Task: estimate the HSE06 result for Zn_Hf point defect close to the interface of amorphous HfO2 on amorphous InGaZn4O7 (distance to interface 1 = 2.5 Å, in a-HfO2, O coordination number 7) (remark: one site in one model; a metastable level; this method missed its lab check; includes rebonding).
Answer: vertical defect level above the valence band edge of amorphous InGaZn4O7, charge state -1 to -2 3.25 eV, relaxation energy after the vertical transition from charge -1 to -2 1.73 eV, vertical defect level above the valence band edge of amorphous InGaZn4O7, charge state -2 to -1 0.34 eV, relaxation energy after the vertical transition from charge -2 to -1 1.18 eV and mass-weighted distortion ΔQ (-1/-2) 16.0 amu^½ Å

Task: estimate the HSE06 result for Zn on Al's site near the interface of amorphous Al2O3 on amorphous InGaZn4O7 (0.9 Å into the amorphous Al2O3 from interface 2, at a site bonded to 5 O) (remark: one site in one model; the glass itself may hold the carrier; not converged with the cell's size; this method missed its lab check; includes rebonding).
Answer: vertical defect level above the valence band edge of amorphous InGaZn4O7, charge state 0 to -1 2.77 eV, relaxation energy after the vertical transition from charge 0 to -1 1.79 eV and mass-weighted distortion ΔQ (0/-1) 5.5 amu^½ Å